Computed values

Task: estimate the DFT (r2SCAN) result for LaTi2MgC (P4/mmm).
Answer: calculated electronic band gap 0.00 eV

Task: estimate the DFT (r2SCAN) result for Al2S2Te (#12).
Answer: directional harmonic mean hole mass ⟨1/m_h*⟩⁻¹ 0.366 m_0

Task: estimate the MACE-MPA-0 (machine-learned potential) result for Ga2Te5 (gallium telluride) (#87) (+0.75% axial strain in the [100] direction) (remark: without LO-TO splitting).
Answer: ω_max(Γ) 205 cm⁻¹

Q: What does DFT-PBEsol give for SrAgO2 (strontium silver oxide) (#12) (+2.4% axial strain along [001] at fixed cross-section) (remark: doubtful)?
A: The static dielectric constant is 19.2.